Formula; Symmetry; System; Functional; Remark; Result; experimental value
NiIr2Si2; P-3m1; -; DFT (r2SCAN); -; electronic DOS in a window of about ±0.2 eV centered on the Fermi energy 0.528 states/eV per atom; -
Pt3PdGe4; Pm; same cell size and shape as Pt3NiGe4; r²SCAN+rVV10; -; electronic DOS in a window of about ±0.2 eV centered on the Fermi energy 0.232 states/eV per atom; -
hexagonal Cr2N; -; [0001] axis strained uniaxially by -0.8%; DFT (r2SCAN); -; "electronic DOS in a window of about ±0.2 eV centered on the Fermi energy 0.994 states/eV per atom; ΔE vs. the undeformed cell 0.328 meV/atom; uniaxial stress σ (positive in tension) -1.829 GPa"; -
InNbS3; P21/m; +1% biaxial strain in the (100) plane, other dimensions held; HSE06+D3(BJ); -; electronic DOS in a window of about ±0.2 eV centered on the Fermi energy 0.139 states/eV per atom; -
Al5P4Sb; R3m; +1.5% uniaxial strain along [0001], other dimensions held; WC; -; electronic DOS in a window of about ±0.2 eV centered on the Fermi energy 0.045 states/eV per atom; -
TaV6; I4/mmm; on the lattice of TaNb6; hybrid DFT (HSE06); -; electronic DOS in a window of about ±0.2 eV centered on the Fermi energy 1.415 states/eV per atom; -
SnGe; Amm2; -; rSCAN; -; electronic DOS in a window of about ±0.2 eV centered on the Fermi energy 0.363 states/eV per atom; -
Pb2Ge3C; P3m1; on the lattice of Sn2Ge3C; DFT (PBEsol); -; electronic DOS in a window of about ±0.2 eV centered on the Fermi energy 0.177 states/eV per atom; -
WSnS2Se2; P-3m1; -; mBEEF; -; electronic DOS in a window of about ±0.2 eV centered on the Fermi energy 0.276 states/eV per atom; -
A-type Dy2O3; -; -; PBEsol+SOC; -; "electronic DOS in a window of about ±0.2 eV centered on the Fermi energy 2.489 states/eV per atom; largest single-site spin moment (m_max) 4.742 Bohr magnetons; largest magnitude of the atomic orbital moment μ_L 2.681 Bohr magnetons"; -
Cu3Au-type VPt3; -; -; DFT (r2SCAN); -; "electronic DOS in a window of about ±0.2 eV centered on the Fermi energy 0.912 states/eV per atom; spin polarization P close to the Fermi level 58.99 %; largest single-site spin moment (m_max) 1.616 Bohr magnetons"; VPt3 (phase not stated): ordered moment = 1 μB (for V, 1.7 K, atomically ordered)
ZnGa3; P4/mmm; [110] axis strained uniaxially by +1.5%; DFT (PBEsol); -; "electronic DOS in a window of about ±0.2 eV centered on the Fermi energy 0.398 states/eV per atom; ⟨v_F⟩ 11.91 10⁵ m/s; uniaxial stress σ (positive in tension) 1.107 GPa"; -
Co5Ni3; Cmmm; -; WC; -; "electronic DOS in a window of about ±0.2 eV centered on the Fermi energy 1.091 states/eV per atom; spin polarization P close to the Fermi level -72.09 %; largest single-site spin moment (m_max) 1.720 Bohr magnetons"; -
Mg2Y3Sn; P-3m1; (0001)-plane biaxial strain: +2.4%, cell clamped out of plane; DFT (PBEsol); -; "electronic DOS in a window of about ±0.2 eV centered on the Fermi energy 0.760 states/eV per atom; ΔE vs. the undeformed cell 12.47 meV/atom; average in-plane stress (σ_xx + σ_yy)/2 (tensile > 0) 3.109 GPa"; -
TiMo2TaSi4; Pmm2; (100)-plane biaxial strain: +2.4%, cell clamped out of plane; DFT (r2SCAN); doubtful; "electronic DOS in a window of about ±0.2 eV centered on the Fermi energy 0.416 states/eV per atom; ΔE vs. the undeformed cell 21.13 meV/atom"; -
Fe2Mn3Pt; P-3m1; (0001)-plane biaxial strain: -3.6%, cell clamped out of plane; DFT (LDA); -; "electronic DOS in a window of about ±0.2 eV centered on the Fermi energy 1.236 states/eV per atom; spin polarization P close to the Fermi level 39.25 %; largest single-site spin moment (m_max) 2.273 Bohr magnetons"; -
Al3MoRu2; P4/mmm; -; r²SCAN+rVV10; -; electronic DOS in a window of about ±0.2 eV centered on the Fermi energy 0.503 states/eV per atom; -
Ti3RuZn2; P4/mmm; +2% uniaxial strain along [001]; DFT (r2SCAN); -; "electronic DOS in a window of about ±0.2 eV centered on the Fermi energy 0.429 states/eV per atom; ΔE vs. the undeformed cell 1.764 meV/atom; uniaxial stress σ (positive in tension) 1.954 GPa"; -
NbFe2; Fd-3m; -; DFT (r2SCAN); -; "electronic DOS in a window of about ±0.2 eV centered on the Fermi energy 1.039 states/eV per atom; spin polarization P close to the Fermi level 42.84 %; G_H 88.45 GPa; polycrystalline Young's modulus (Hill) 228.1 GPa; elastic stiffness coefficient c11 280.9 GPa; elastic stiffness coefficient c12 130.6 GPa"; -
LaZrPt2Ge2; P-3m1; -; hybrid DFT (HSE06); -; electronic DOS in a window of about ±0.2 eV centered on the Fermi energy 0.294 states/eV per atom; -
Sc2InO; R-3m; external pressure of 1.5 GPa; DFT (PBEsol); -; "electronic DOS in a window of about ±0.2 eV centered on the Fermi energy 0.292 states/eV per atom; ⟨v_F⟩ 5.058 10⁵ m/s"; -
IrCo8; I4/mmm; external pressure of 12 GPa; r²SCAN-L; -; "electronic DOS in a window of about ±0.2 eV centered on the Fermi energy 1.107 states/eV per atom; spin polarization P close to the Fermi level -56.35 %; largest single-site spin moment (m_max) 1.675 Bohr magnetons"; -
ScCdGa; P-6m2; -; DFT (LDA); -; "electronic DOS in a window of about ±0.2 eV centered on the Fermi energy 0.658 states/eV per atom; ⟨v_F⟩ 4.592 10⁵ m/s"; -
MgTi2C; R-3m; shear strain of +5.4% between the [11-20] and [0001] directions; DFT (r2SCAN); -; "electronic DOS in a window of about ±0.2 eV centered on the Fermi energy 0.435 states/eV per atom; ⟨v_F⟩ 3.345 10⁵ m/s; ΔE vs. the undeformed cell 2.065 meV/atom; shear stress 1.273 GPa"; -